the reaction CC(O)O* → CO2* + C* on Mo(110) | rev-vdW-DF2 | C-C distance in the transition state (breaking bond) 1.91 Å | magnitude of the transition state's imaginary frequency (rigid slab) 465 cm-1 | net Bader charge on the adsorbate in the transition state -1.84 e | zero-point correction to the forward barrier -0.07 eV
the reaction cyclo[CCH(O)CH2CH2CCHCHCH]* → CCHCHCHCCH2CH2CHO* on Rh(111) | rev-vdW-DF2 | C-C distance in the transition state (breaking bond) 2.09 Å | magnitude of the transition state's imaginary frequency (rigid slab) 472 cm-1 | net Bader charge on the adsorbate in the transition state -0.73 e | zero-point correction to the forward barrier -0.07 eV
CHCC* → CH* + C2* on Si-terminated IrSi(011) (lattice parameters b < a < c) | rev-vdW-DF2 | C-C distance in the transition state (breaking bond) 1.96 Å | magnitude of the transition state's imaginary frequency (rigid slab) 414 cm-1 | net Bader charge on the adsorbate in the transition state -1.82 e | zero-point correction to the forward barrier -0.04 eV
elementary step CHC(O)CHCO* + * → OCCHCO* + CH* on Co(0001) | rev-vdW-DF2 | C-C distance in the transition state (breaking bond) 1.80 Å | magnitude of the transition state's imaginary frequency (rigid slab) 321 cm-1 | net Bader charge on the adsorbate in the transition state -1.53 e | zero-point correction to the forward barrier -0.04 eV
elementary step CCCCC* + * → CCC* + C2* on Ir(211) | rev-vdW-DF2 | C-C distance in the transition state (breaking bond) 2.05 Å | magnitude of the transition state's imaginary frequency (rigid slab) 516 cm-1 | net Bader charge on the adsorbate in the transition state -1.11 e | zero-point correction to the forward barrier -0.07 eV
CCN* dissociation into CN* and C* on the Si-terminated TaSi2(10-12) surface | rev-vdW-DF2 (remark: the surface itself rearranges) | C-C distance in the transition state (breaking bond) 1.96 Å | magnitude of the transition state's imaginary frequency (rigid slab) 334 cm-1 | net Bader charge on the adsorbate in the transition state -2.76 e | zero-point correction to the forward barrier -0.07 eV
the reaction CCHC(C)CHC* → CCHCCHC* + C* on Ru(10-11) | rev-vdW-DF2 | C-C distance in the transition state (breaking bond) 2.19 Å | magnitude of the transition state's imaginary frequency (rigid slab) 409 cm-1 | net Bader charge on the adsorbate in the transition state -1.77 e | zero-point correction to the forward barrier -0.10 eV
reaction (Cp)* → CHCHCHCHCH* on Ni-terminated δ-Ni2Si(100) (axes b < a < c) | rev-vdW-DF2 | C-C distance in the transition state (breaking bond) 2.09 Å | magnitude of the transition state's imaginary frequency (rigid slab) 326 cm-1 | net Bader charge on the adsorbate in the transition state -0.55 e | zero-point correction to the forward barrier -0.04 eV
bond scission of adsorbed CHCC that gives CH* and C2* on the Si-terminated (111) surface of CoSi2 | rev-vdW-DF2 | C-C distance in the transition state (breaking bond) 2.19 Å | magnitude of the transition state's imaginary frequency (rigid slab) 308 cm-1 | net Bader charge on the adsorbate in the transition state -2.50 e | zero-point correction to the forward barrier -0.07 eV
the reaction CH2C(C)CH* → CH2CC* + CH* on Al-terminated RuAl(100) precovered with 1.9 tmm per nm², 1.07 nm² cell, tmm: trimethylenemethane | rev-vdW-DF2 (remark: the barrier may be far too high, as the path may not begin at the reactant's lowest pose) | C-C distance in the transition state (breaking bond) 2.23 Å | magnitude of the transition state's imaginary frequency (rigid slab) 280 cm-1 | net Bader charge on the adsorbate in the transition state -3.69 e | zero-point correction to the forward barrier -0.11 eV
elementary step CHCCHCHCHC* + * → CCHCHCHC* + CH* on Cu(111) | rev-vdW-DF2 | C-C distance in the transition state (breaking bond) 2.19 Å | magnitude of the transition state's imaginary frequency (rigid slab) 231 cm-1 | net Bader charge on the adsorbate in the transition state -1.32 e | zero-point correction to the forward barrier -0.07 eV
the reaction CHCHCC* → CHCHC* + C* on Al-terminated Al3Ti(110) | rev-vdW-DF2 | C-C distance in the transition state (breaking bond) 2.14 Å | magnitude of the transition state's imaginary frequency (rigid slab) 304 cm-1 | net Bader charge on the adsorbate in the transition state -4.77 e | zero-point correction to the forward barrier -0.06 eV
the reaction CCCC* → 2 C2* on Al/Ir-terminated IrAl(110) | rev-vdW-DF2 | C-C distance in the transition state (breaking bond) 2.09 Å | magnitude of the transition state's imaginary frequency (rigid slab) 184 cm-1 | net Bader charge on the adsorbate in the transition state -2.48 e | zero-point correction to the forward barrier -0.05 eV
CHCHCHCCH(a) → CHCHCCH(a) + CH(a), θ-CuAl2(001), Al termination | rev-vdW-DF2 | C-C distance in the transition state (breaking bond) 2.04 Å | magnitude of the transition state's imaginary frequency (rigid slab) 305 cm-1 | net Bader charge on the adsorbate in the transition state -4.24 e | zero-point correction to the forward barrier -0.11 eV